Simulation summary

Formula; Space group; System; Functional; Remark; Heat of formation [eV atom⁻¹]
MgScGaSe4; P222; -; HSE; -; -1.22
PbHg4Se5; Imm2; -; GGA-PBEsol; -; -0.21
Na2PtI6; R-3; isolated sheet, 1 layer; PET-OMat-S+D3(BJ) (machine-learned potential); -; -0.85
Na2GeS3; P21/c; -; GGA-PBEsol; -; -0.86
Y2Zn2Al; P4/mbm; -; r2SCAN+SOC; doubtful: it includes the strain energy of another functional's geometry; -0.45
Y2HfRh2; P4/mbm; -; vdW-DF-cx; doubtful: it includes the strain energy of another functional's geometry; -0.66
Ti2Co3Al; Cmmm; -; r²SCAN; -; -0.51
AlB3N4; R3m; -; r²SCAN; -; -1.14
TiRu3P2; Pmc21; -; r²SCAN; -; -0.83
CrCo3Rh5; Imm2; -; MACE-MPA-0 (machine-learned potential); -; 0.03
MgCu2O3; Pmmn; -; LDA; doubtful: it includes the strain energy of another functional's geometry; -1.52
Pb3Sn2Se2Te3; C2/m; -; SCAN+rVV10; doubtful: it includes the strain energy of another functional's geometry; -0.37
In4AlGa3S6Se2; -; isolated sheet; GGA-PBEsol; -; -0.58
In2GaNSb2; P3m1; -; MS1; doubtful: it includes the strain energy of another functional's geometry; 0.22
Rb2Tl3AgO2S; Pmm2; -; MACE-MPA-0 (machine-learned potential); -; -0.60
Ba12AlZn2; I4/m; -; r²SCAN; -; -0.08